| compound | space group | method | result |
|---|---|---|---|
| Pt2NiCr | I4/mmm, no. 139 | DFT-r2SCAN | mean Bader charge on chromium atoms 1.12 e; mean Bader charge on nickel atoms 0.25 e; mean Bader charge on platinum atoms -0.69 e |
| Sn2In5 | C2/m, no. 12 | DFT-r2SCAN | mean Bader charge on indium atoms 0.06 e; mean Bader charge on tin atoms -0.16 e |
| ThMoTe2O9 | C2/c | DFT-r2SCAN | mean Bader charge on thorium atoms 2.92 e; mean Bader charge on molybdenum atoms 2.74 e; mean Bader charge on tellurium atoms 2.45 e; mean Bader charge on oxygen atoms -1.17 e |
| Li3MnVP3O12 | P-1, no. 2 | r2SCAN+U | mean Bader charge on lithium atoms 0.91 e; mean Bader charge on manganese atoms 1.62 e; mean Bader charge on vanadium atoms 2.33 e; mean Bader charge on phosphorus atoms 3.88 e; mean Bader charge on oxygen atoms -1.53 e |
| SnI2 | C2/m | r2SCAN+rVV10 | mean Bader charge on tin atoms 0.98 e; mean Bader charge on iodine atoms -0.49 e |
| BiTlCs2F6 | Fm-3m, no. 225 | DFT-r2SCAN | mean Bader charge on cesium atoms 0.92 e; mean Bader charge on thallium atoms 0.88 e; mean Bader charge on bismuth atoms 2.19 e; mean Bader charge on fluorine atoms -0.82 e |
| In2Te3 | Cc | r2SCAN+rVV10 | mean Bader charge on indium atoms 0.80 e; mean Bader charge on tellurium atoms -0.54 e |
| PmNdK2Te4 | P2/m, no. 10 | r2SCAN+rVV10 | mean Bader charge on potassium atoms 0.79 e; mean Bader charge on neodymium atoms 1.78 e; mean Bader charge on promethium atoms 1.78 e; mean Bader charge on tellurium atoms -1.29 e |
| Au2Ag5Pd5 | C2/m, no. 12 | DFT-r2SCAN | mean Bader charge on palladium atoms -0.08 e; mean Bader charge on silver atoms 0.18 e; mean Bader charge on gold atoms -0.23 e |
| Zn5Cu2La5 | C2/m, no. 12 | DFT-r2SCAN | mean Bader charge on lanthanum atoms 1.23 e; mean Bader charge on copper atoms -0.85 e; mean Bader charge on zinc atoms -0.89 e |
| CrGa2Al8 | C2/m | DFT-r2SCAN | mean Bader charge on chromium atoms -0.13 e; mean Bader charge on gallium atoms -0.79 e; mean Bader charge on aluminum atoms 0.21 e |
| WFr3F7 | P4/mbm, no. 127 | r2SCAN+U | mean Bader charge on francium atoms 0.94 e; mean Bader charge on tungsten atoms 2.72 e; mean Bader charge on fluorine atoms -0.79 e |
| BiSnAu6 | Pmm2, no. 25 | DFT-r2SCAN | mean Bader charge on gold atoms -0.26 e; mean Bader charge on tin atoms 0.78 e; mean Bader charge on bismuth atoms 0.75 e |
| RbGe3TaO9 | P-6c2, no. 188 | DFT-r2SCAN | mean Bader charge on rubidium atoms 0.91 e; mean Bader charge on germanium atoms 2.53 e; mean Bader charge on tantalum atoms 3.13 e; mean Bader charge on oxygen atoms -1.29 e |
| Rh6ZrHf | P4/mmm, no. 123 | DFT-r2SCAN | mean Bader charge on hafnium atoms 1.79 e; mean Bader charge on zirconium atoms 1.75 e; mean Bader charge on rhodium atoms -0.59 e |
| VAg7F12 | R-3, no. 148 | DFT-r2SCAN | mean Bader charge on silver atoms 0.82 e; mean Bader charge on vanadium atoms 2.51 e; mean Bader charge on fluorine atoms -0.69 e |